First-principles data

Q: What does LDA give for N incorporated on the C sublattice (next to 1 Si and 3 Ti) in C3Si2Ti in P63mc (16.7% N)?
A: The theoretical E_LUMO − E_HOMO is 0.000 eV.

Q: What does rev-vdW-DF2 give for a neutral Te vacancy (next to 6 Sb) in GeSb2Se2Te2 in R3m (28-atom cell)?
A: The theoretical E_LUMO − E_HOMO is 0.000 eV.